First-principles data

gas-phase reaction MoH2(EtCp)2 → MoH2(EtCp) + EtCp
functional: a collision-limit estimate on PBE0-D3(BJ) with Lindemann falloff
remark: not checked against measurements; a ground state's spin is unsure; the products need a change of spin
decadic logarithm of the maximum rate coefficient in s⁻¹ at 300 °C in 100 Pa of N$_{2}$: -19.8

the reaction PH3* → PH2* + H* on Si-terminated MnP-type RhSi(011) (axes b < a < c)
functional: harmonic transition-state theory on optB88-vdW//rev-vdW-DF2
remark: the same calculation in rev-vdW-DF2 missed its lab check on barriers; the barrier may be too low, as DFT didn't follow the whole path
base-10 logarithm of the forward reaction rate constant in s⁻¹ at 200 °C: 8.4
base-10 logarithm of the forward reaction rate constant in s⁻¹ at 300 °C: 9.1
base-10 logarithm of the forward reaction rate constant in s⁻¹ at 400 °C: 9.7
300 °C reverse rate constant per site at unit coverages, log10(k/s⁻¹): 6.6
log10 of the reactive sticking probability at 300 °C: 0.0

first transition state in the aqueous cleavage of the Si-O bond of Si(OH)3-OB(OH)2 (a cluster model of borosilicate glass) by HF, 3 further explicit waters, etchant at 1 mol/L, associative path; at this point: Si-F forms
functional: B3LYP-D4/C-PCM
Si-O bond distance (bond to the leaving group): 1.635 Å
imaginary-mode frequency ν$_{i}$ (magnitude): 199 cm^-1
bond-forming Si–F distance: 2.295 Å
∠(incoming group···central atom–leaving group): 86 °

silylation channel of the gas-phase NbF$_{5}$ + SiHCl$_{3}$ reaction leading to Nb(SiCl$_{3}$)F$_{4}$ + HF
functional: ωB97M-V//ωB97X-D3(BJ)
Eckart κ(T) for the highest transition state at T = 100 °C: 1.3
Eckart κ(T) for the highest transition state at T = 200 °C: 1.2
Eckart κ(T) for the highest transition state at T = 300 °C: 1.1
Eckart κ(T) for the highest transition state at T = 400 °C: 1.1

H$_{2}$O(ads) on bare monoclinic-phase WO$_{3}$(001), coverage 0.92 per nm², intact
functional: HSE06-D3//r2SCAN+rVV10
adsorption energy, defined as E(adsorbate/surface) − E(surface) − E(free adsorbate): -1.00 eV

interstitial molecular N$_{2}$ in amorphous gallium zinc oxide (Ga:Zn = 5:1), at a site beside a void where it rests at charge 0 as an N2 molecule, with N bonded to no metal, and N bonded to Ga at 2.27 Å, Fermi level at the conduction band minimum, against N2 gas
functional: HISS
remark: a learned potential made the glass; not checked against measurements; without dispersion; one site in one model
ΔE$_{f}$ (charge 0): 1.07 eV

transition state of the gas-phase reaction HF + Si(OH)3(Si(OH)3) → SiH(OH)3 + SiF(OH)3, singlet path; second reactant: a molecular model of an oxygen vacancy, which is an Si-Si bond; surface modeled: silica
functional: ωB97X-D3(BJ)
absolute frequency of the imaginary mode: 1053 cm^-1
H–Si bond length (additional bond between the reactants): 1.73 Å
MBO(H–Si) for the additional bond between reactants 1 and 2: 0.27
Σq_Hirshfeld (atoms of reactant 1): -0.20 e

hexagonal close-packed Zn, r2SCAN structure
functional: PBEsol + Boltzmann transport with a constant mean free path
remark: the same calculation in r2SCAN missed its lab check; a component's sign depends on the scattering that is assumed
ordinary low-field Hall coefficient R$_{H}$ for B ∥ a at 295 K (negative for electrons): 0.641 ×10⁻¹⁰ m³/C
ordinary part of the weak-field Hall coefficient at 295 K for H//c (R$_{H}$ < 0 if electron-like): 3.13 ×10⁻¹⁰ m³/C
ordinary Hall effect (OHE) coefficient averaged over orientations at 295 K (weak field, negative for electrons): 1.47 ×10⁻¹⁰ m³/C